Task: estimate the harmonic transition-state theory on RPBE//rev-vdW-DF2 result for the reaction Al(CH3)3* → Al(CH3)2* + CH3* on Mo(110) precovered with 2.3 acac per nm² (1.75 nm² cell, acac: acetylacetonate) (remark: the layer has a lower arrangement that the search missed; may be too fast, as any rise to the separated fragments isn't counted; the reactant is unbound in this method, so this means little).
Answer: log10 k_f(200 °C) in s⁻¹ 9.4, log10 k_f(300 °C) in s⁻¹ 10.1 and log10 k_f(400 °C) in s⁻¹ 10.6

Task: estimate the harmonic transition-state theory on RPBE//rev-vdW-DF2 result for the elementary step Ru(C6H6)(chd)(ads) → Ru(cyclo[CCHCHCHCHCH])(chd)(ads) + H(ads) on NH-precovered Ru(10-15) (5.9 NH per nm²) (1.69 nm² cell, chd: 1,3-cyclohexadiene) (remark: the layer rearranges into a higher form than its reference, and a lower one may exist; the search may have missed a lower arrangement of the layer; may be too fast, as any rise to the separated fragments isn't counted; the reactant is unbound in this method, so this means little).
Answer: log10 k_f(200 °C) in s⁻¹ 5.7, log10 k_f(300 °C) in s⁻¹ 6.9 and log10 k_f(400 °C) in s⁻¹ 7.8

Task: estimate the harmonic transition-state theory on rev-vdW-DF2 result for the surface reaction CH2C(OH)CHCO_ads → CH2C(O)CHCO_ads + H_ads on single-crystal Rh(100) (remark: this method missed its lab check on barriers).
Answer: log10 k_f(200 °C) in s⁻¹ 9.6, log10 k_f(300 °C) in s⁻¹ 10.2, log10 k_f(400 °C) in s⁻¹ 10.6, log10 k_b (s⁻¹ per site, unit coverages) at 300 °C 4.4 and reactive sticking coefficient at 300 °C (log10) 0.0

Task: estimate the harmonic transition-state theory on r2SCAN+rVV10//rev-vdW-DF2 result for HCOOH* → COOH* + H* on Ir(111) precovered with 2.9 CH2CHCH2/nm² (1.03 nm² cell) (remark: the same calculation in rev-vdW-DF2 missed its lab check on clean surfaces' barriers).
Answer: log10 k_f(200 °C) in s⁻¹ 4.7, log10 k_f(300 °C) in s⁻¹ 5.9, log10 k_f(400 °C) in s⁻¹ 6.8 and log10 k_b (s⁻¹ per site, unit coverages) at 300 °C -2.4

Q: What does harmonic transition-state theory on r2SCAN+rVV10//rev-vdW-DF2 give for the reaction Ru(acac)2(CO)2* → Ru(CH3C(O)CC(CH3)O)(acac)(CO)2* + H* on Al-terminated RuAl(100) precovered with 22.3 Ru per nm² (1.61 nm² cell, acac: acetylacetonate) (remark: the same calculation in rev-vdW-DF2 missed its lab check on clean surfaces' barriers; may include the slab's own magnetism; the program warned about an electronic state; the search may have missed a lower arrangement of the layer; may be too fast, as any rise to the separated fragments isn't counted)?
A: The log10 k_f(200 °C) in s⁻¹ is 5.9, the log10 k_f(300 °C) in s⁻¹ is 7.2 and the log10 k_f(400 °C) in s⁻¹ is 8.2.

Q: What does harmonic transition-state theory on rev-vdW-DF2 give for the reaction Hf(MeCp)(NH3)* → Hf(NH3)* + (MeCp)* on Hf/N-terminated HfN(100) (remark: this method missed its lab check on barriers; the saddle has no imaginary mode on a rigid slab; DFT didn't follow the whole path)?
A: The log10 k_f(200 °C) in s⁻¹ is -0.7, the log10 k_f(300 °C) in s⁻¹ is 1.7, the log10 k_f(400 °C) in s⁻¹ is 3.4 and the log10 k_b (s⁻¹ per site, unit coverages) at 300 °C is 8.3.